Calculated properties

We ran DFT (r2SCAN) on FeZrScSi2 [C2/m] and found that its elastic constant (C11) is 236 GPa, its elastic constant (C12) is 85.0 GPa, its elastic constant (C13) is 52.1 GPa, its elastic constant (C22) is 228 GPa, its elastic constant (C23) is 72.2 GPa and its elastic constant (C33) is 261 GPa.
When ScIrAl [Pnma] is calculated with DFT (r2SCAN), the elastic constant (C11) is 190 GPa, the elastic constant (C12) is 115 GPa, the elastic constant (C13) is 102 GPa, the elastic constant (C22) is 195 GPa, the elastic constant (C23) is 142 GPa and the elastic constant (C33) is 215 GPa.
We ran r²SCAN+U on Mn3V2O8 [Cmce] and found that its elastic constant (C11) is 169 GPa, its elastic constant (C12) is 73.3 GPa, its elastic constant (C13) is 77.4 GPa, its elastic constant (C22) is 196 GPa, its elastic constant (C23) is 84.7 GPa and its elastic constant (C33) is 181 GPa.
We ran DFT (r2SCAN) on CrRu2Si [Fm-3m] and found that its elastic constant (C11) is 483 GPa, its elastic constant (C12) is 167 GPa and its elastic constant (C44) is 172 GPa.
We ran DFT (r2SCAN) on monoclinic silver carbonate and found that its elastic constant (C46) is 9.0 GPa.
When PdSb2O6 [P-31m] is calculated with DFT (r2SCAN), the elastic constant (C11) is 304 GPa, the elastic constant (C12) is 149 GPa, the elastic constant (C13) is 80.3 GPa, the elastic constant (C33) is 150 GPa, the elastic constant (C44) is 54.5 GPa and the elastic constant (C15) is 6.9 GPa.
We ran DFT (r2SCAN) on PtPdMgSc [F-43m] and found that its elastic constant (C11) is 147 GPa, its elastic constant (C12) is 117 GPa and its elastic constant (C44) is 54.4 GPa.
We ran r²SCAN+rVV10 on C11H7Co2N3O7 [P-1] and found that its elastic constant (C11) is 42.7 GPa, its elastic constant (C12) is 32.2 GPa, its elastic constant (C13) is 25.5 GPa, its elastic constant (C22) is 111 GPa, its elastic constant (C23) is 34.0 GPa and its elastic constant (C33) is 133 GPa.
We ran DFT (r2SCAN) on Al2Zn6Ag [C2/m] and found that its elastic constant (C46) is 12.0 GPa.
We ran DFT (r2SCAN) on Sc3Pt4Al [P4/mmm] and found that its elastic constant (C11) is 189 GPa, its elastic constant (C12) is 144 GPa, its elastic constant (C13) is 136 GPa, its elastic constant (C33) is 239 GPa, its elastic constant (C44) is 62.0 GPa and its elastic constant (C66) is 64.7 GPa.
When Ga3Ru2 [I4/mmm] is calculated with DFT (r2SCAN), the elastic constant (C11) is 318 GPa, the elastic constant (C12) is 139 GPa, the elastic constant (C13) is 130 GPa, the elastic constant (C33) is 295 GPa, the elastic constant (C44) is 64.6 GPa and the elastic constant (C66) is 70.2 GPa.
When cobalt hydroxychloride (Co2(OH)3Cl) [C2/m] is calculated with r²SCAN+U, the elastic constant (C46) is 4.7 GPa.
We ran DFT (r2SCAN) on La3Pd4P4 [Immm] and found that its elastic constant (C44) is 73.3 GPa, its elastic constant (C55) is 52.8 GPa and its elastic constant (C66) is 51.0 GPa.
When VCr2Te4 [C2/m] is calculated with DFT (r2SCAN), the elastic constant (C46) is 4.6 GPa.
When Pt5Ge2 [C2/c] is calculated with DFT (r2SCAN), the elastic constant (C46) is -5.1 GPa.
When KH2C10O8S4 [P-1] is calculated with DFT (r2SCAN), the elastic constant (C45) is 3.2 GPa, the elastic constant (C46) is -1.1 GPa and the elastic constant (C56) is -0.6 GPa.
When Ir6Mg2B [Fm-3m] is calculated with DFT (r2SCAN), the elastic constant (C11) is 386 GPa, the elastic constant (C12) is 187 GPa and the elastic constant (C44) is 116 GPa.
When Cu2LaSrSi2 [P-3m1] is calculated with DFT (r2SCAN), the elastic constant (C11) is 140 GPa, the elastic constant (C12) is 53.3 GPa, the elastic constant (C13) is 40.2 GPa, the elastic constant (C33) is 112 GPa, the elastic constant (C44) is 41.5 GPa and the elastic constant (C14) is -2.4 GPa.
When NbSrCsS4 [P2_1/m] is calculated with r²SCAN+rVV10 (remark: elastically unstable), the elastic constant (C11) is 38.7 GPa, the elastic constant (C12) is 9.7 GPa, the elastic constant (C13) is 13.9 GPa, the elastic constant (C22) is 39.2 GPa, the elastic constant (C23) is 9.0 GPa and the elastic constant (C33) is 37.5 GPa.
We ran r²SCAN+U on SrNiSi2O6 [C2/c] and found that its elastic constant (C44) is 68.2 GPa, its elastic constant (C55) is 68.7 GPa, its elastic constant (C66) is 76.5 GPa, its elastic constant (C15) is 11.2 GPa, its elastic constant (C25) is -1.4 GPa and its elastic constant (C35) is 20.0 GPa.
We ran DFT (r2SCAN) on AgC4PN4F2 [Pbcm] and found that its elastic constant (C44) is 0.6 GPa, its elastic constant (C55) is 6.9 GPa and its elastic constant (C66) is 4.2 GPa.
We ran DFT (r2SCAN) on Mn17Si2C4 [P21/m] and found that its elastic constant (C44) is 94.0 GPa, its elastic constant (C55) is 89.5 GPa, its elastic constant (C66) is 80.2 GPa, its elastic constant (C15) is -3.1 GPa, its elastic constant (C25) is -17.3 GPa and its elastic constant (C35) is -5.6 GPa.
When PdCoSb2 [P-3m1] is calculated with DFT (r2SCAN), the elastic constant (C11) is 183 GPa, the elastic constant (C12) is 95.4 GPa, the elastic constant (C13) is 75.3 GPa, the elastic constant (C33) is 199 GPa, the elastic constant (C44) is 57.4 GPa and the elastic constant (C14) is 8.9 GPa.
When Zr4ZnO2 [Cmcm] is calculated with DFT (r2SCAN), the elastic constant (C44) is 82.2 GPa, the elastic constant (C55) is 95.2 GPa and the elastic constant (C66) is 105 GPa.
We ran DFT (r2SCAN) on CrCuBaSe3 [P2_1/m] and found that its elastic constant (C46) is -1.0 GPa.
When Zn3Co3Mn2 [Pmmm] is calculated with DFT (r2SCAN), the elastic constant (C11) is 172 GPa, the elastic constant (C12) is 138 GPa, the elastic constant (C13) is 130 GPa, the elastic constant (C22) is 202 GPa, the elastic constant (C23) is 88.3 GPa and the elastic constant (C33) is 195 GPa.
We ran DFT (r2SCAN) on Y3Zn2Al [P-3m1] and found that its elastic constant (C11) is 133 GPa, its elastic constant (C12) is 38.5 GPa, its elastic constant (C13) is 26.1 GPa, its elastic constant (C33) is 146 GPa, its elastic constant (C44) is 37.3 GPa and its elastic constant (C14) is -16.4 GPa.
We ran DFT (r2SCAN) on x-dicalcium silicate [P2_1/c] and found that its elastic constant (C44) is 41.9 GPa, its elastic constant (C55) is 29.8 GPa, its elastic constant (C66) is 32.3 GPa, its elastic constant (C15) is 12.6 GPa, its elastic constant (C25) is -17.7 GPa and its elastic constant (C35) is 26.8 GPa.
When Zr2HfC2 [Immm] is calculated with DFT (r2SCAN), the elastic constant (C11) is 379 GPa, the elastic constant (C12) is 80.8 GPa, the elastic constant (C13) is 84.9 GPa, the elastic constant (C22) is 382 GPa, the elastic constant (C23) is 73.2 GPa and the elastic constant (C33) is 313 GPa.
We ran DFT (r2SCAN) on Ag6Mo10O33 [P-1] and found that its elastic constant (C24) is -3.0 GPa, its elastic constant (C25) is -0.2 GPa, its elastic constant (C26) is -2.2 GPa, its elastic constant (C34) is 0.7 GPa, its elastic constant (C35) is -2.3 GPa and its elastic constant (C36) is 4.9 GPa.
We ran DFT (r2SCAN) on Al2MgB28 [P1] and found that its elastic constant (C24) is -47.6 GPa, its elastic constant (C25) is -13.5 GPa, its elastic constant (C26) is 16.4 GPa, its elastic constant (C34) is -25.0 GPa, its elastic constant (C35) is 28.3 GPa and its elastic constant (C36) is -2.4 GPa.
When Co6ScGe4 [P-6m2] is calculated with DFT (r2SCAN), the elastic constant (C11) is 259 GPa, the elastic constant (C12) is 122 GPa, the elastic constant (C13) is 107 GPa, the elastic constant (C33) is 218 GPa and the elastic constant (C44) is 91.2 GPa.